Computed values

Crystal	Case	Theory	Remark	Average length of the stretching bonds [Å]	k$_{∥}$ (Cartesian, interatomic, along the bond) [eV/Å²]
OH-terminated amorphous SiO$_{2}$ (4.1 OH nm⁻²)	band of the antisymmetric C-H stretch of CH2 bonded to C and N (2 modes per cell) at the reacting site after the step O-H* + SiMe3(NEt2) → O-SiMe2(NEt2)* + CH4, 1.5 nm² cell	r²SCAN+rVV10	one small patch, and a learned potential made the glass; the product may have lower forms	1.096	29.0